DFT results

Formula, Symmetry, System, Theory, Remark, Result
isolated surface vacancy on fcc-Ir(111), -, "bigger slab supercell, 150 atomic sites, without reconstruction", r²SCAN, this method missed its lab check on pure metals' adatoms, migration barrier 2.05 eV
planar-constrained hexagonal h-AlN with 25% of the cations replaced by Mg and 12.5% by Ta, -, "wz (0001) in-plane lattice, ε_∥ = -2%, 1 SQS, Al30Mg12Ta6N48", r²SCAN+rVV10, not checked against measurements, unit-cell edge length a 3.153 Å; c-axis lattice parameter 4.581 Å
antipolar orthorhombic (Pbca) Hf0.5Zr0.5O2 with Sn on 6.25% of cation sites and uncompensated O vacancies on 1.56% of O sites, -, "fully relaxed, single Hf15Zr15Sn2O63 SQS", HSE06 on r²SCAN+rVV10 geometries, not checked against measurements, calculated band gap (counting any defect levels) 3.52 eV
Si0.5Ge0.5(100)-(2×1) with its dimer atoms each bearing one H, -, "etch step (*Ge)(*GeH)(*Si)SiH + HF(g) → (*Ge)(*Si)SiHF + *GeH2 (HF breaking the Si-Ge dimer bond), reactant-state bonds at one Si centre: r(Si–H) = 1.49 Å, r(Si–Si) = 2.36 Å, r(Si–Ge) = 2.40/2.45 Å, cell area = 1.22 nm²", transition-state theory on RPBE//r²SCAN+rVV10, r2SCAN+rVV10 missed its lab check on barriers; one random arrangement of the alloy, log10 of the rate per empty site in s⁻¹ for gas-phase reactant at 1 Torr crossing the barrier at 25 °C -20.4; log10 of the rate per empty site in s⁻¹ for gas-phase reactant at 1 Torr crossing the barrier at 250 °C -10.2; log10 of the rate per empty site in s⁻¹ for gas-phase reactant at 1 Torr crossing the barrier at 600 °C -4.6
"dried amorphous SiO2, with strained, exposed Si and 1.4 free OH per nm²", -, "surface O atom (bonded to Si, and to Si of the adsorbate; 0.8 Å below the adsorbate-free surface's top heavy atom) beside reacted Si(nPr)Cl3 (split into C3H7Cl2Si (on O) and Cl (on Si)), coverage 0.69 per nm²", r²SCAN on r²SCAN+rVV10 geometries, "one small patch, and a learned potential made the glass; the surface is metastable, as it has a lower form; other products may be lower", ground-state partial charge on O from Bader analysis -1.62 e; atoms-in-molecules (AIM) charge on O with the core vacancy present and its charge counted -0.92 e
bond-breaking step that turns adsorbed CH3CCCCH2 into adsorbed CH2CCCCH2 plus hydrogen adatom on Co/Si-terminated CoSi2(110), -, -, r²SCAN+rVV10//rev-vdW-DF2, not checked against measurements, ΔE_rxn (species adsorbed separately) 0.30 eV
Al3Zr, "I4/mmm, #139", "substitutional Cl on the Al site, Al 4e site, D0_23 structure", RPBE, not checked against measurements, "relative formation energy of Cl (most stable site = 0) under extreme Al-rich conditions, at which a native defect forms at no energy cost 2.04 eV; relative formation energy of Cl (most stable site = 0) under extreme Zr-rich conditions, at which a native defect forms at no energy cost 0.00 eV; formation energy relative to the most stable Cl site, at the midpoint of the chemical potential range 0.41 eV"
gas-phase reaction Co(CH2CHCH2)(CO)3 + HCOOH → Co(HCOO)(CO)3 + CH3CHCH2, -, -, PW6B95-D3(BJ)//ωB97X-D3(BJ), the same calculation in ωB97M-V missed its lab check on activation energies, enthalpy barrier at 298 K with respect to the free reactants on the singlet potential energy surface 113.7 kJ/mol
elementary step Si2H6* → SiH3SiH2* + H* on Si-covered Ru(0001) with 11.8 preadsorbed Si atoms per nm², -, simulation cell of 1.02 nm² in the surface plane, harmonic transition-state theory on RPBE//rev-vdW-DF2, the layer has a lower arrangement that the search missed, log10 of the reactive sticking coefficient at 300 °C -7.4
borophosphosilicate glass (BPSG) with 3 B and 2 P atoms per 14 Si atoms (Si28B6P4O75 cell), -, "reaction Si-O + HF → Si-F + H-O of one molecule with one Si-O bond, on average for 3 bonds taken as representative", r²SCAN on r²SCAN+rVV10 geometries, "barely checked against measurements; the glass is a bond-switching model; probably about 0.2 eV too low, to judge by coupled cluster on molecules", barrier height ΔE‡ relative to the infinitely separated molecule and glass 1.07 eV; barrier to reaction from the molecule's energetically most favourable state beside the bond 1.28 eV
InGaZnO4, P2/m, "Al on Ga's site next to interstitial F, Ga and Zn ordered in rows, charge 0, spin 1/2, about C1 symmetry, nucleus: O with 1 Ga at 1.87 Å and 2 Zn at 1.99 to 2.01 Å, 2.34 Å from the atom with the most spin", HSE, -, PAW-sphere p spin population of the atom 0.197 electrons
polar orthorhombic (Pca21) ZrO2 with Sr on 3.12% of the cation sites and compensating vacancies on 1.56% of the O sites, -, "(001)-oriented film at +2% epitaxial strain, biaxial, one Zr31SrO63 special quasirandom structure, uniform switching in which polar layers become spacers and vice versa", HSE06 on r²SCAN+rVV10 geometries, "not checked against measurements; the path passes a structure below both polar states; may be too low, as this method's own top may lie elsewhere", barrier height for polarization switching 9.9 meV per formula unit
gas-phase formation of SiH2ICH2CH3 and Zn(C2H5)I from SiH2I2 and Zn(C2H5)2 via ligand exchange, -, -, ωB97X-D3(BJ), -, interatomic distance R(Si-C) of the newly created bond in the first product 1.86 Å; Mayer bond order of the new Si-C bond in the first product 1.09; Hirshfeld partial charge on the Si atom of the first product 0.30 e; interatomic distance R(Zn-I) of the newly created bond in the second product 2.42 Å; Mayer bond order of the new Zn-I bond in the second product 1.10; partial atomic charge of zinc in the second product (Hirshfeld method) 0.45 e
CaAuCd, "Pnma, #62", "r²SCAN meta-GGA geometry, axes labelled c, a, b from longest to shortest", r²SCAN with spin–orbit coupling, -, "(ρ₀λ)_a, constant mean free path 21.4 ×10⁻¹⁶ Ω m²; ρλ along the b axis at constant λ 14.6 ×10⁻¹⁶ Ω m²; ρ₀λ product along c (constant mean free path approximation) 20.6 ×10⁻¹⁶ Ω m²; ρ_0λ from the directionally averaged conductivity in the constant-mean-free-path approximation 18.3 ×10⁻¹⁶ Ω m²"
CH3CH2I* dissociation to CH2CH2I* + H* at the (111) surface of rhodium, -, -, rev-vdW-DF2, a reactant or product has no intact minimum; further bonds break past the saddle, "breaking C-H bond distance at the TS 1.20 Å; rigid-slab imaginary frequency at the first-order saddle point, given as a positive number 97 1/cm; q_Bader(ads) at the TS 0.13 e; zero-point energy correction to the forward activation energy -0.12 eV"
"hydroxylated α-Al2O3(0001), with 15.3 bridging OH per nm²", -, "ordered monolayer of the aminosilane C12H29NSi (O-H* + R-SiMe2(NMe2) → O-SiMe2R* + HNMe2, R = octyl), 3.41 molecules per nm², 2 per cell", optB88-vdW on rev-vdW-DF2 geometries, not checked against measurements, reaction energy per molecule relative to the uncoated surface and gas-phase molecules (negative = favorable) -0.22 eV